Relaxed structures from a DFT study of interstitial C near the interface of amorphous HfO2 on amorphous InGaZn4O7

They can include metastable forms and reference structures, such as a clean host or a free molecule. Learned potentials proposed many of the starting structures, and made any amorphous part.

A periodic cell (CGa11Hf40In11O157Zn44, charge +4), relaxed in HSE06:
264
Lattice="11 0 0 0 11 0 0 0 26.5684" pbc="T T T"
O 4.394 8.585 0.148
O 10.987 7.191 0.525
O 2.941 6.473 0.608
O 9.754 9.566 0.797
O 6.758 8.975 0.947
In 1.593 2.493 0.971
Zn 0.29 10.776 1.001
Zn 7.363 7.126 1.204
O 6.183 5.573 1.286
O 5.168 0.001 1.532
Zn 5.942 1.799 1.471
O 1.319 4.47 1.484
Zn 2.893 8.378 1.508
In 8.008 10.49 1.591
O 1.875 9.948 1.672
O 10.94 1.581 1.95
Zn 4.436 6.018 1.979
O 7.882 1.442 2.208
Zn 10.239 7.918 2.221
Zn 3.355 0.031 2.286
O 5.376 3.286 2.505
O 2.697 1.843 2.567
Zn 5.573 9.13 2.609
Ga 9.366 2.358 2.733
O 8.927 4.112 2.664
Zn 6.942 4.364 2.694
O 8.491 7.249 2.794
O 4.257 7.784 2.881
Zn 1.507 5.151 3.26
O 3.491 5.404 3.61
O 0.151 6.491 3.648
O 7.115 9.957 3.586
Zn 1.027 1.827 3.78
In 3.806 3.228 3.796
O 10.313 9.142 3.918
In 9.084 5.683 4.134
O 4.078 10.506 4.069
Zn 5.855 0.217 4.444
O 10.027 1.845 4.454
O 1.777 3.521 4.453
Zn 8.286 8.687 4.505
O 7.131 4.853 4.604
Ga 3.648 7.009 4.64
O 2.23 8.317 4.608
Zn 10.213 10.908 4.742
Ga 0.446 7.918 4.79
O 5.1 2.062 5.032
O 1.331 0.271 5.129
Ga 2.786 9.986 5.206
Zn 6.463 3.339 5.524
O 8.334 7.152 5.686
O 5.109 7.364 5.689
O 10.098 4.921 5.859
Zn 1.094 4.643 5.951
Zn 9.629 3.02 6.096
Zn 6.574 6.118 6.081
O 8.958 10.36 6.113
O 2.444 6.05 6.256
O 6.073 10.829 6.413
O 0.124 7.878 6.59
Ga 1.236 1.295 6.7
O 7.844 2.371 6.74
Zn 5.43 8.954 6.742
Zn 4.727 1.295 6.777
O 0.502 2.939 6.94
O 5.434 4.475 6.902
O 3.349 9.45 6.909
Ga 7.759 0.463 6.968
In 9.52 6.508 7.342
O 2.912 1.082 7.429
Zn 10.237 9.506 7.392
Zn 3.766 5.244 7.468
Zn 2.029 7.606 7.56
O 0.163 0.23 7.751
O 7.708 5.456 8.007
O 6.421 8.289 8.343
In 6.654 3.603 8.436
O 5.299 1.987 8.518
Ga 2.707 10.399 8.482
O 7.776 0.208 8.776
Zn 0.657 3.828 8.75
O 10.742 5.543 8.775
O 3.543 6.83 8.835
O 9.459 8.344 8.798
O 2.642 4.084 8.878
O 1.518 9.018 8.868
Zn 3.363 2.296 9.216
Zn 4.684 8.302 9.381
Ga 0.283 0.849 9.487
Zn 5.815 0.467 9.577
In 6.787 6.406 9.59
O 4.252 10.191 9.597
O 10.725 2.519 9.847
In 7.776 9.293 9.821
O 2.088 0.696 9.852
O 5.399 4.854 10.067
In 0.008 8.885 10.323
O 7.406 3.043 10.424
In 3.333 5.434 10.396
Zn 8.299 1.273 10.504
Ga 10.309 5.883 10.503
O 10.189 10.817 10.491
O 6.086 7.946 10.814
O 8.453 6.081 10.9
O 4.079 2.032 11.061
O 6.924 10.912 11.1
O 0.52 7.083 11.188
Zn 5.592 3.255 11.333
In 3.395 10.914 11.491
Zn 8.446 4.214 11.614
O 8.963 8.832 11.56
O 10.441 4.489 11.728
Zn 10.735 2.547 11.796
O 1.664 9.716 11.956
O 2.336 4.485 12.053
O 3.72 6.835 12.077
Zn 2.04 7.863 12.327
O 9.092 1.499 12.411
Zn 2.715 2.579 12.437
Zn 9.465 10.534 12.354
Ga 5.19 7.915 12.45
Zn 8.309 7.33 12.55
O 4.745 9.689 12.65
O 0.994 1.763 13.029
Zn 6.435 10.748 12.958
Zn 0.636 5.282 13.085
O 5.123 3.897 13.177
O 3.622 0.897 13.436
Zn 3.588 5.18 13.387
O 6.502 7.041 13.413
O 8.158 4.059 13.534
Zn 1.146 10.746 13.616
O 6.557 1.556 13.824
Zn 6.471 5.062 13.894
O 1.417 6.919 13.93
Ga 8.278 2.234 13.962
O 9.465 6.619 13.961
O 10.26 9.894 14.073
Zn 10.774 7.967 14.331
O 7.259 9.6 14.337
Hf 4.762 2.192 14.609
O 10.88 4.204 14.615
Zn 3.992 10.143 14.572
O 2.837 3.078 14.771
O 2.15 9.413 14.814
O 4.487 8.177 14.874
Hf 0.878 2.48 15.035
O 3.416 5.606 15.216
O 9.52 1.645 15.28
Hf 9.206 5.123 15.294
O 7.182 5.923 15.548
Hf 6.47 7.887 15.478
Hf 8.788 10.231 15.506
O 1.111 0.61 15.641
Hf 2.651 7.412 15.61
O 4.661 0.657 15.981
O 5.118 3.571 16.098
O 7.929 3.675 16.105
O 0.551 8.005 16.249
O 8.446 8.356 16.204
O 7.514 0.547 16.376
Hf 1.239 9.933 16.612
Hf 3.207 4.282 16.74
O 1.434 3.198 16.831
O 5.444 6.841 17.04
O 5.966 9.323 17.049
O 9.655 5.989 17.084
O 10.191 9.967 17.137
Hf 8.647 2.121 17.248
O 2.956 8.807 17.172
Hf 6.474 4.913 17.254
Hf 5.824 0.279 17.539
O 2.479 6.143 17.503
Hf 9.949 7.868 17.58
O 9.961 3.59 17.765
Hf 4.629 8.285 18.166
O 4.744 4.629 18.268
O 10.206 1.238 18.414
O 7.467 3.422 18.53
O 2.073 1.168 18.692
Hf 0.579 2.919 18.723
O 7.538 6.085 18.74
O 7.587 0.771 18.77
O 1.365 10.072 18.783
O 2.46 3.88 18.897
O 4.648 10.246 18.948
O 8.732 8.759 19.004
O 5.239 1.78 19.167
Hf 9.085 4.856 19.17
O 0.419 7.55 19.239
C 1.898 0.106 19.29
Hf 1.86 5.933 19.42
O 0.168 4.856 19.531
Hf 9.284 10.753 19.453
O 5.656 7.684 19.833
Hf 4.275 3.598 19.887
O 2.926 7.755 20.203
Hf 7.207 2.208 20.345
Hf 7.652 7.681 20.328
O 2.263 10.903 20.539
Hf 4.504 0.322 20.601
O 0.337 2.404 20.741
O 8.812 3.578 20.684
Hf 1.134 8.841 20.697
O 9.049 6.319 20.804
O 10.701 10.24 20.827
O 8.861 1.035 20.935
O 3.237 5.142 20.901
O 5.953 3.719 21.016
O 3.557 2.085 21.103
O 6.262 0.63 21.378
O 8.186 9.512 21.354
Hf 4.58 7.605 21.595
O 4.701 9.665 21.831
Hf 1.762 1.736 21.91
O 10.731 8.037 22.135
Hf 9.583 2.393 22.219
O 6.588 7.913 22.235
O 1.188 6.029 22.285
O 5.182 5.798 22.405
Hf 10.069 6.004 22.533
O 1.813 9.383 22.627
O 7.562 2.598 22.675
Hf 9.784 9.913 22.736
Hf 6.587 10.067 22.732
Hf 3.066 5.04 22.941
O 0.1 1.077 23.029
Hf 6.367 4.28 22.98
O 1.822 3.336 23.112
O 10.288 4.104 23.103
O 3.387 7.217 23.245
O 8.023 5.672 23.316
O 8.274 0.086 23.49
O 2.744 0.886 23.515
Hf 1.326 7.661 23.588
O 4.534 3.601 23.658
O 8.671 8.534 23.913
O 5.722 0.669 24.157
Hf 7.08 7.251 24.267
O 10.685 6.701 24.503
O 5.933 8.977 24.494
O 10.969 9.484 24.475
O 9.468 2.206 24.599
Hf 7.521 1.574 24.731
Hf 0.54 2.556 24.653
Hf 1.908 10.482 24.676
Hf 4.08 1.932 24.839
O 2.286 5.774 24.804
Zn 9.114 4.257 24.9
O 7.244 3.72 24.969
O 5.536 6.123 25.111
O 2.256 8.544 25.2
Hf 3.833 7.197 25.453
O 3.621 0.056 25.724
O 2.402 2.855 25.69
Hf 9.812 8.221 25.694
O 0.816 0.816 25.836
O 10.891 4.101 25.795
O 8.198 7.048 25.963
Hf 5.484 10.197 26.161
O 7.308 0.322 26.273
O 5.355 2.516 26.254
Zn 5.964 4.441 26.285
Hf 1.07 5.647 26.473

A periodic cell (CGa11Hf40In11O157Zn44, charge +4), relaxed in HSE06:
264
Lattice="11 0 0 0 11 0 0 0 26.5684" pbc="T T T"
O 4.415 8.509 0.092
O 10.923 7.066 0.535
O 2.932 6.367 0.609
O 9.748 9.471 0.831
In 1.545 2.456 0.979
O 6.742 8.943 0.98
Zn 7.353 7.089 1.144
Zn 0.254 10.7 1.053
O 6.198 5.523 1.31
Zn 5.916 1.758 1.493
O 1.23 4.426 1.481
Zn 2.906 8.309 1.461
O 5.16 10.956 1.508
O 1.907 9.893 1.584
In 8.017 10.443 1.602
O 10.911 1.516 1.987
Zn 4.445 5.956 1.988
O 7.863 1.393 2.225
Zn 10.2 7.865 2.209
Zn 3.348 -0.001 2.251
O 2.672 1.802 2.569
O 5.383 3.238 2.565
Zn 5.551 9.106 2.625
Ga 9.343 2.316 2.75
O 8.92 4.071 2.674
Zn 6.942 4.327 2.708
O 8.452 7.207 2.785
O 4.243 7.74 2.859
Zn 1.48 5.127 3.233
O 3.462 5.373 3.608
O 0.131 6.472 3.647
O 7.094 9.934 3.596
Zn 1.004 1.8 3.782
In 3.773 3.192 3.796
O 10.289 9.124 3.909
O 4.068 10.472 4.045
In 9.071 5.655 4.123
Zn 5.836 0.204 4.44
O 1.75 3.497 4.449
O 10.002 1.823 4.477
Zn 8.259 8.643 4.47
O 7.125 4.827 4.617
Ga 3.626 6.988 4.621
O 2.213 8.3 4.597
Zn 10.182 10.886 4.729
Ga 0.427 7.905 4.777
O 5.068 2.034 5.045
O 1.314 0.246 5.125
Ga 2.773 9.97 5.189
Zn 6.424 3.32 5.513
O 8.31 7.135 5.675
O 5.087 7.348 5.672
Zn 1.077 4.633 5.938
O 10.082 4.907 5.853
Zn 9.607 3.012 6.097
Zn 6.551 6.101 6.064
O 8.938 10.355 6.11
O 2.423 6.041 6.26
O 6.054 10.815 6.413
O 0.104 7.873 6.579
Ga 1.212 1.286 6.684
O 7.817 2.366 6.744
Zn 5.409 8.939 6.723
Zn 4.71 1.274 6.786
O 0.486 2.931 6.943
O 5.404 4.469 6.899
O 3.341 9.443 6.894
Ga 7.741 0.458 6.95
In 9.499 6.498 7.316
O 2.889 1.077 7.413
Zn 10.219 9.505 7.366
Zn 3.742 5.243 7.476
Zn 2.016 7.603 7.545
O 0.138 0.234 7.75
O 7.685 5.451 7.996
O 6.396 8.286 8.335
In 6.634 3.601 8.42
O 5.275 1.987 8.524
Ga 2.697 10.405 8.461
Zn 0.652 3.828 8.741
O 10.71 5.525 8.745
O 7.76 0.206 8.761
O 9.43 8.351 8.777
O 1.507 9.027 8.841
O 2.629 4.098 8.889
O 3.528 6.835 8.852
Zn 3.347 2.31 9.203
Zn 4.664 8.313 9.382
Ga 0.278 0.866 9.478
Zn 5.825 0.465 9.557
In 6.755 6.412 9.566
O 4.25 10.21 9.57
O 2.085 0.72 9.834
In 7.747 9.29 9.802
O 10.726 2.533 9.869
O 5.385 4.857 10.064
In 10.97 8.905 10.269
Zn 8.312 1.291 10.45
O 7.386 3.046 10.412
In 3.331 5.438 10.42
Ga 10.286 5.883 10.465
O 10.173 10.841 10.48
O 6.08 7.952 10.813
O 8.432 6.085 10.871
O 4.039 2.08 11.069
O 0.5 7.095 11.109
O 6.942 10.934 11.096
Zn 5.572 3.279 11.338
O 8.958 8.841 11.537
In 3.408 10.961 11.458
Zn 8.433 4.218 11.579
O 10.421 4.508 11.72
Zn 10.748 2.569 11.822
O 1.662 9.743 11.848
O 2.295 4.531 12.064
O 3.716 6.841 12.095
Zn 2.049 7.881 12.143
Zn 9.384 10.556 12.318
O 9.081 1.529 12.371
Zn 2.691 2.604 12.449
Zn 8.273 7.338 12.494
Ga 5.169 7.942 12.458
O 4.744 9.733 12.578
Zn 6.407 10.79 12.944
Zn 0.61 5.356 13.045
O 0.962 1.758 13.106
O 5.126 3.966 13.187
O 3.7 0.94 13.441
O 6.509 7.077 13.402
Zn 1.065 10.796 13.434
O 8.165 4.086 13.517
Zn 3.502 5.108 13.516
O 6.523 1.607 13.815
O 1.373 7.066 13.791
Ga 8.255 2.247 13.891
Zn 6.478 5.123 13.867
O 9.496 6.638 13.88
O 10.245 9.976 14.045
Zn 10.723 8.058 14.247
O 7.244 9.633 14.322
O 2.861 3.155 14.517
Zn 4.007 10.261 14.518
Hf 4.763 2.275 14.642
O 10.892 4.218 14.62
O 4.489 8.254 14.723
O 2.095 9.649 14.692
Hf 1.051 2.63 15.111
Hf 9.214 5.189 15.218
O 9.362 1.578 15.27
O 3.155 5.729 15.326
Hf 2.646 7.643 15.353
O 7.235 5.975 15.526
Hf 6.492 7.927 15.479
Hf 8.768 10.28 15.502
O 4.638 0.741 16.028
O 1.112 0.856 15.958
O 7.899 3.719 16.06
O 5.034 3.778 16.075
O 0.563 8.036 16.152
O 8.483 8.348 16.158
O 7.407 0.502 16.392
Hf 1.22 10.008 16.545
O 1.63 3.507 16.895
O 5.38 6.765 16.94
Hf 3.324 4.657 17.033
O 2.936 8.891 16.993
O 5.87 9.228 17.021
Hf 8.476 2.17 17.124
O 9.729 5.923 17.061
O 10.173 10.013 17.088
Hf 6.501 4.946 17.234
Hf 10.037 7.849 17.543
Hf 5.749 0.189 17.559
O 9.964 3.234 17.925
O 2.909 6.436 18.025
Hf 4.445 8.103 18.157
O 4.89 4.58 18.404
O 7.43 3.438 18.48
O 7.757 0.801 18.732
O 7.582 6.095 18.676
O 1.375 10.271 18.669
C 1.133 0.536 18.763
O 10.922 0.945 18.797
O 2.064 1.379 18.769
Hf 0.746 3.129 18.836
O 8.752 8.69 18.916
O 4.607 10.11 18.928
O 5.251 1.717 19.165
O 2.515 4.122 19.151
Hf 9.086 4.829 19.167
O 0.537 7.719 19.231
O 0.139 5.006 19.45
Hf 9.208 10.601 19.633
Hf 1.873 6.076 19.808
O 5.62 7.565 19.78
Hf 4.354 3.582 20.028
Hf 7.627 7.653 20.225
Hf 7.231 2.155 20.352
O 2.95 7.828 20.411
Hf 4.392 0.225 20.548
O 8.79 3.576 20.637
Hf 1.325 9.097 20.691
O 0.437 2.551 20.798
O 8.994 6.318 20.816
O 8.909 1.08 20.927
O 10.736 10.283 20.908
O 2.421 10.825 20.885
O 6.022 3.693 21.09
O 3.621 5.301 21.091
O 3.576 2.099 21.189
O 8.24 9.565 21.181
O 6.232 0.602 21.322
Hf 4.69 7.469 21.632
Hf 1.759 1.475 21.85
O 4.729 9.579 21.807
O 1.308 5.967 22.094
O 6.702 8.022 22.128
O 10.95 8.036 22.09
Hf 9.697 2.494 22.18
O 5.719 5.957 22.624
Hf 9.936 6.189 22.623
Hf 6.569 10.088 22.648
O 7.649 2.516 22.669
Hf 9.897 9.826 22.794
O 1.811 9.446 22.866
O 0.042 1.011 22.958
O 10.26 4.257 22.961
Hf 2.924 4.828 22.996
O 1.748 3.266 23.081
Hf 6.442 4.165 23.072
O 3.516 7.133 23.295
O 8.135 5.515 23.5
Hf 1.478 7.565 23.507
O 8.302 10.853 23.542
O 8.91 8.098 23.628
O 2.488 1.005 23.736
O 4.54 3.583 23.659
O 5.773 0.706 24.115
Hf 7.015 7.153 24.106
O 6.075 8.976 24.448
O 9.553 2.181 24.49
O 10.894 6.655 24.545
Hf 0.661 2.354 24.638
O 10.857 9.552 24.599
Hf 7.636 1.456 24.685
Zn 9.183 4.178 24.817
O 2.328 5.649 24.772
Hf 1.918 10.354 24.799
Hf 4.109 1.891 24.877
O 7.257 3.551 25.014
O 5.585 6.066 25.21
O 2.192 8.375 25.256
Hf 3.855 7.059 25.475
O 2.441 2.817 25.739
O 10.963 3.985 25.715
Hf 9.851 8.102 25.678
O 3.708 10.957 25.66
O 0.832 0.742 25.942
O 8.134 7.138 25.886
Hf 5.548 10.104 26.153
O 7.342 0.281 26.271
O 5.247 2.522 26.349
Zn 5.988 4.369 26.313
Hf 1.048 5.566 26.422

A periodic cell (CGa11Hf40In11O157Zn44, charge +3, net moment 1 μB), relaxed in HSE06:
264
Lattice="11 0 0 0 11 0 0 0 26.5684" pbc="T T T"
O 4.411 8.533 0.067
O 2.903 6.437 0.599
O 10.909 7.131 0.561
O 9.72 9.539 0.83
In 1.526 2.5 0.956
O 6.73 8.998 0.975
Zn 0.239 10.748 1.059
Zn 7.329 7.138 1.159
O 6.167 5.571 1.301
Zn 5.879 1.799 1.448
Zn 2.891 8.358 1.421
O 1.227 4.47 1.464
O 5.126 10.992 1.518
O 1.885 9.935 1.6
In 7.99 10.506 1.602
O 10.896 1.566 1.989
Zn 4.411 6.019 1.963
O 7.84 1.446 2.246
Zn 10.184 7.912 2.224
Zn 3.321 0.039 2.272
O 5.374 3.269 2.547
O 2.655 1.851 2.553
Zn 5.537 9.158 2.621
O 8.905 4.116 2.684
Zn 6.923 4.372 2.702
Ga 9.328 2.359 2.759
O 8.435 7.251 2.798
O 4.227 7.797 2.852
Zn 1.47 5.167 3.218
O 3.454 5.42 3.597
O 7.083 9.973 3.601
O 0.119 6.504 3.662
Zn 0.994 1.845 3.778
In 3.766 3.236 3.781
O 10.283 9.159 3.921
In 9.057 5.694 4.139
O 4.054 10.524 4.063
Zn 5.83 0.251 4.442
O 1.744 3.541 4.441
O 9.995 1.861 4.483
Zn 8.246 8.679 4.479
O 7.105 4.871 4.614
Ga 3.628 7.035 4.609
O 2.208 8.339 4.61
Zn 10.179 10.924 4.746
Ga 0.423 7.938 4.788
O 5.058 2.083 5.045
O 1.313 0.289 5.128
Ga 2.767 10.006 5.208
Zn 6.42 3.362 5.524
O 8.308 7.17 5.691
O 5.085 7.394 5.666
Zn 1.072 4.67 5.935
O 10.074 4.942 5.869
Zn 9.606 3.044 6.108
Zn 6.546 6.144 6.077
O 8.938 10.392 6.129
O 2.419 6.067 6.266
O 6.053 10.853 6.413
O 0.106 7.905 6.589
Ga 1.22 1.319 6.695
O 7.815 2.401 6.746
Zn 5.41 8.975 6.736
Zn 4.706 1.309 6.785
O 0.49 2.964 6.939
O 5.416 4.514 6.911
O 3.336 9.479 6.912
Ga 7.736 0.493 6.971
In 9.503 6.535 7.345
O 2.893 1.108 7.434
Zn 10.219 9.535 7.39
Zn 3.742 5.269 7.479
Zn 2.009 7.622 7.562
O 0.161 0.251 7.754
O 7.701 5.479 8.02
O 6.402 8.311 8.335
In 6.641 3.633 8.437
O 5.288 2.016 8.514
Ga 2.694 10.424 8.49
Zn 0.653 3.859 8.745
O 7.761 0.239 8.778
O 10.742 5.576 8.774
O 3.527 6.854 8.846
O 9.441 8.364 8.785
O 2.634 4.113 8.895
O 1.51 9.038 8.873
Zn 3.353 2.324 9.218
Zn 4.671 8.326 9.382
Ga 0.282 0.88 9.487
Zn 5.796 0.506 9.591
In 6.788 6.431 9.605
O 4.242 10.217 9.603
O 10.718 2.55 9.841
In 7.755 9.32 9.809
O 2.084 0.723 9.86
O 5.394 4.884 10.073
In 10.989 8.898 10.314
O 7.401 3.078 10.423
In 3.331 5.466 10.419
Zn 8.286 1.308 10.504
Ga 10.318 5.91 10.506
O 10.191 10.832 10.471
O 6.076 7.978 10.81
O 8.461 6.105 10.903
O 4.091 2.058 11.049
O 6.914 10.943 11.099
O 0.53 7.113 11.19
Zn 5.592 3.291 11.345
O 8.954 8.851 11.526
In 3.401 10.945 11.508
Zn 8.456 4.239 11.615
O 10.454 4.525 11.733
Zn 10.753 2.585 11.793
O 1.684 9.754 11.986
O 2.348 4.525 12.078
O 3.729 6.862 12.094
Zn 2.054 7.9 12.343
Zn 9.47 10.56 12.319
O 9.101 1.53 12.389
Zn 2.738 2.618 12.432
Ga 5.202 7.935 12.461
Zn 8.345 7.359 12.563
O 4.751 9.709 12.665
O 1.02 1.831 13.012
Zn 6.446 10.77 12.961
Zn 0.629 5.342 13.105
O 5.117 3.929 13.184
O 3.659 0.947 13.428
Zn 3.577 5.217 13.443
O 6.524 7.04 13.392
O 8.176 4.083 13.531
Zn 1.156 10.759 13.646
O 6.578 1.586 13.814
Zn 6.485 5.065 13.906
O 1.443 6.972 13.947
Ga 8.299 2.262 13.955
O 9.511 6.648 13.964
O 10.267 9.901 13.989
O 7.274 9.587 14.291
Zn 10.814 8.013 14.378
Hf 4.785 2.212 14.619
O 10.904 4.246 14.632
Zn 4.046 10.156 14.591
O 2.867 3.095 14.812
O 4.513 8.168 14.895
O 2.227 9.462 14.899
Hf 0.913 2.528 15.033
O 9.53 1.667 15.264
Hf 9.224 5.158 15.315
O 3.356 5.614 15.276
Hf 6.515 7.884 15.444
Hf 8.829 10.273 15.447
O 1.093 0.633 15.517
O 7.213 5.922 15.548
Hf 2.657 7.453 15.678
O 4.721 0.666 15.972
O 5.146 3.623 16.089
O 7.963 3.693 16.119
O 8.485 8.371 16.164
O 0.652 8.038 16.294
O 7.548 0.569 16.361
Hf 1.338 10.092 16.688
Hf 3.22 4.275 16.801
O 1.455 3.146 16.885
O 10.242 10.009 16.902
O 5.468 6.79 17.024
O 6.032 9.307 16.973
O 9.714 6.033 17.075
Hf 8.672 2.129 17.261
Hf 6.468 4.886 17.272
O 2.989 8.785 17.293
Hf 5.899 0.271 17.529
Hf 10.01 7.939 17.505
O 2.516 6.093 17.613
O 9.98 3.612 17.795
O 2.281 0.528 18.131
Hf 4.729 8.271 18.125
O 4.751 4.517 18.342
O 10.242 1.254 18.395
O 7.466 3.432 18.528
O 7.591 6.143 18.722
O 7.671 0.775 18.782
Hf 0.568 2.888 18.774
O 0.818 10.017 18.85
O 4.904 10.161 18.949
O 2.444 3.8 18.979
O 8.884 8.834 18.998
C 1.687 0.032 19.166
O 5.242 1.74 19.166
Hf 9.123 4.908 19.173
O 0.438 7.447 19.237
Hf 1.889 5.863 19.515
O 0.185 4.801 19.587
Hf 9.409 10.806 19.568
O 5.659 7.635 19.827
Hf 4.213 3.457 19.963
Hf 7.694 7.753 20.27
O 2.417 10.567 20.277
Hf 7.226 2.213 20.359
O 2.856 7.662 20.381
Hf 4.495 0.246 20.531
O 8.81 3.604 20.632
Hf 1.131 8.781 20.553
O 0.375 2.295 20.788
O 9.027 6.396 20.853
O 8.879 1.09 20.982
O 3.316 1.856 21.035
O 3.338 5.088 21.007
O 5.889 3.643 21.079
O 10.907 10.46 21.051
O 8.33 9.592 21.298
O 6.248 0.64 21.357
Hf 4.64 7.551 21.626
Hf 1.525 0.999 21.757
O 4.687 9.638 21.821
O 10.87 8.119 22.088
Hf 9.672 2.539 22.189
O 6.68 8.077 22.15
O 1.147 6.038 22.291
O 5.619 5.993 22.506
O 7.617 2.596 22.658
Hf 9.935 6.234 22.669
Hf 6.603 10.121 22.671
O 1.818 9.62 22.765
Hf 9.858 9.934 22.8
Hf 2.693 4.802 22.945
O 1.594 3.225 23.022
Hf 6.335 4.225 23.02
O 10.19 4.293 23
O 10.938 0.979 23.076
O 3.448 7.236 23.268
O 8.062 5.569 23.465
Hf 1.431 7.723 23.519
O 4.442 3.619 23.602
O 8.262 10.913 23.618
O 2.469 1.019 23.654
O 8.886 8.152 23.695
O 5.73 0.764 24.109
Hf 7.015 7.203 24.123
O 9.49 2.244 24.523
O 6.069 9.036 24.46
Hf 0.609 2.417 24.617
O 10.883 6.728 24.595
O 10.909 9.521 24.575
Hf 7.569 1.543 24.698
Hf 4.064 1.95 24.817
Zn 9.111 4.228 24.818
O 2.321 5.681 24.791
Hf 1.906 10.447 24.805
O 7.184 3.624 24.991
O 5.555 6.1 25.153
O 2.216 8.468 25.241
Hf 3.823 7.089 25.426
O 3.675 0.025 25.668
O 2.392 2.854 25.697
O 10.92 4.047 25.713
Hf 9.821 8.154 25.696
O 0.81 0.79 25.95
O 8.111 7.152 25.91
Hf 5.508 10.154 26.15
O 7.272 0.379 26.301
O 5.184 2.58 26.317
Zn 5.933 4.424 26.299
Hf 1.017 5.624 26.406
